Calculated properties

At the r2SCAN+D3(BJ) level, Janus SnSSe shows an arithmetic mean of the Voigt and Reuss shear moduli of 21.15 GPa, a Young's modulus (Voigt–Reuss–Hill average) of 52.48 GPa, an elastic constant C11 of 122.1 GPa, an elastic constant C12 of 32.74 GPa, an elastic constant C13 of 11.48 GPa and an elastic constant C33 of 28.18 GPa.
At the PET-OMat-S+D3(BJ) (machine-learned potential) level, Sn4TeSeS6 (space group C2) (1 + 1 superlattice) (remark: doubtful: it relaxed to a cell whose proportions differ from the given one's by over 8%) shows an arithmetic mean of the Voigt and Reuss shear moduli of 11.44 GPa, a Young's modulus (Voigt–Reuss–Hill average) of 28.35 GPa, a polycrystalline Poisson's ratio ν (Hill average) of 0.239, a longitudinal sound velocity v_l (polycrystalline) of 2.796 km s⁻¹, a polycrystalline transverse sound velocity of 1.637 km s⁻¹ and an elastic Debye temperature θ_D of 177.3 K.